Q: What does r2SCAN + T-matrix and Boltzmann transport give for a W(C) center in 4H-SiC in P63mc (polytype 4H, h site, charge q = +2, relaxed off-site into a configuration resembling W_i–V_C, free-carrier scattering omitted, defect density 1e20/cm³, temperature 300 K, relaxation-time approx.) (remark: this method missed its lab check on dopants that give free carriers; the defect's scattering is probably a little low)?
A: The upper cutoff frequency for 50% of the cumulative phonon thermal conductivity is 2.1 THz and the phonon mean free path at 50% cumulative thermal conductivity is 540 nm.